Simulation summary

tetragonal Li5VOF5 (P4/mmm) by derived from harmonic phonons (r²SCAN+U, with PBEsol+U's Born charges) -> harmonic heat capacity per volume at 298 K by r2SCAN+U 3.91 MJ/(m³·K)
Ir4CuB2 (Immm) by r2SCAN meta-GGA -> formation energy -0.12 eV per atom
hexagonal Cs3Li2SnAs3 (cesium lithium tin arsenide) (P-62m) by r²SCAN+rVV10 -> magnetic moment 0.00 μB per atom
tetragonal CaTe3 (calcium telluride) (P4/mmm) by r²SCAN+rVV10 -> density 5.44 g/cm³, cohesive energy 3.32 eV/atom, states at Fermi level 0.289 per eV per atom
rhombohedral CsSbTe2 (R3m) by r²SCAN+rVV10 -> volume 38.9 Å³ per atom
monoclinic HfZrSe6 (hafnium zirconium selenide) (Pm) by a calculation of effective masses (r²SCAN on HSE06+D3's structure, without spin-orbit coupling) -> mean hole mass 0.52 mₑ, density-of-states mass of the electrons 1.47 mₑ, electron mass in the lightest direction 0.12 mₑ, electron mass in the heaviest direction 6.64 mₑ, electrons' distance to the next band at their edge 0.44 eV, density-of-states mass of the holes 1.33 mₑ
TlBiO2 (P2) by HSE06 hybrid DFT -> formation energy -0.87 eV per atom
rhombohedral Th2SnPo (R-3m) by DFT (PBEsol) -> logarithmic mean energy of the phonons that couple 7.1 meV, product of λ and the phonons' mean square energy 30 meV²
hexagonal Zn2InGaO5 (zinc indium gallium oxide) (P63/mmc) by HSE06 hybrid DFT -> formation energy -1.69 eV per atom
wurtzite-derived Zn2PN3 by r2SCAN meta-GGA -> harmonic heat capacity per volume at 298 K by r2SCAN 2.63 MJ/(m³·K)
tetragonal LaYTe (lanthanum yttrium telluride) (I4/mmm) by isotropic Eliashberg theory in PBEsol -> superconducting temperature by isotropic Eliashberg theory 0.4 K
BaIr2BP (I4mm) by PBEsol with the coupling to phonons -> Sommerfeld coefficient γ 3.36 mJ/(mol K²)